First-principles data

Formula & Space group & Functional & Result \\
\hline
IrTe$_2$ & C2 & r2SCAN+rVV10 & real part of the dielectric function at 633 nm 7.0; absorptive part ε$_2$ of the complex permittivity for 633 nm light 18 \\
CuMg$_2$Nb$_2$O$_8$ & C2/c & DFT-r2SCAN & net spin moment 0.08 μ_B/atom \\